Simulation summary

Compound, Symmetry, Functional, Maximum spin moment within an atomic sphere [Bohr magnetons]
AcCrPoO6, P-31c, r2SCAN, 2.16